DFT results

(10-11)-oriented DyAu3Al7 surface (R-3c, no. 167), terminated by AuAl over Dy / r2SCAN meta-GGA / E_vac − EF 4.01 eV
(103)-oriented Sr3TiRuO7 surface (I4mm, no. 107), terminated by O over Sr and RuO / r2SCAN meta-GGA / E_vac − EF 2.71 eV
Ba2Nb15O32 (R-3), (10-11) surface, ending in half a plane of O over Nb / r2SCAN meta-GGA / E_vac − EF 4.71 eV
(10-10)-oriented Ba6PdAg surface (P-31c, no. 163), terminated by Ba4Ag over Ba4Pd2 / r2SCAN meta-GGA / E_vac − EF 2.39 eV
(01-15)-oriented Ni3Ir2 surface (R-3m, no. 166), terminated by Ni3Ir2 over Ni3Ir2 / r2SCAN meta-GGA / E_vac − EF 5.17 eV
(100)-oriented Sc2Pt2In surface (P4/mbm, no. 127), terminated by In over Pt / r2SCAN meta-GGA / E_vac − EF 4.24 eV
(112)-oriented Sr5Sn3 surface (I4/mcm, no. 140), terminated by a half-occupied layer of Sr over Sr / r2SCAN meta-GGA / E_vac − EF 2.25 eV
(100)-oriented cubic strontium ferromolybdate surface, terminated by Sr2O2 over FeMoO4 / r2SCAN meta-GGA / E_vac − EF 1.94 eV
(100)-oriented neptunium dihydride surface (Fm-3m, no. 225), terminated by Np over 2 H / r2SCAN meta-GGA / E_vac − EF 3.31 eV
(100)-oriented Sc2FeRh5B2 surface (P4/mbm, no. 127), terminated by B over Rh / r2SCAN meta-GGA / E_vac − EF 4.93 eV
(110)-oriented PdNF surface (P-1, no. 2), terminated by PdNF over PdNF / r2SCAN+rVV10 / E_vac − EF 5.26 eV
(001)-oriented Ba2MgGa3Al4 surface (P-4m2, no. 115), terminated by Al over MgGa / r2SCAN meta-GGA / E_vac − EF 4.11 eV
CoNb3S6 (P6322), (10-10) surface, ending in half a plane of Nb2S4 over CoNb2S4 / r2SCAN meta-GGA / E_vac − EF 4.44 eV
(01-12)-oriented ordered ScTe0.5S0.5 surface (R3m, no. 160), terminated by Te over Sc / r2SCAN meta-GGA / E_vac − EF 3.89 eV
(0001)-oriented Zr5C4O surface (R-3m, no. 166), terminated by O over Zr / r2SCAN meta-GGA / E_vac − EF 5.48 eV
(110)-oriented TiW surface (Fd-3m, no. 227), terminated by TiW over TiW / r2SCAN meta-GGA / E_vac − EF 4.55 eV
(0001)-oriented Ti3Rh2In3 surface (P-62m, no. 189), terminated by 3 Ti over Rh2In3 / r2SCAN meta-GGA / E_vac − EF 2.99 eV
(11-20)-oriented Sr3BiO6 surface (R-3, no. 148), terminated by O over Sr / r2SCAN meta-GGA / E_vac − EF 4.83 eV
(110)-oriented FeBe5 surface (F-43m, no. 216), terminated by 2 Be over FeBe3 / r2SCAN meta-GGA / E_vac − EF 4.36 eV
ruarsite (RuAsS) (P21/c), (001) surface, ending in As over S / r2SCAN meta-GGA / E_vac − EF 5.02 eV
(0001)-oriented Ti3NbAl2C2 surface (P3m1, no. 156), terminated by Ti over C and Nb / r2SCAN meta-GGA / E_vac − EF 4.58 eV
(110)-oriented Tm2NiSn6 surface (Cmmm, no. 65), terminated by Sn over Ni / r2SCAN meta-GGA / E_vac − EF 4.45 eV
(001)-oriented Sc2Nb3Ge4 surface (Pnma, no. 62), terminated by Nb over 2 Ge / r2SCAN meta-GGA / E_vac − EF 4.19 eV
(100)-oriented Li23Sr6 surface (Fm-3m, no. 225), terminated by a half-occupied layer of Li over 4 Li and Sr / r2SCAN meta-GGA / E_vac − EF 2.92 eV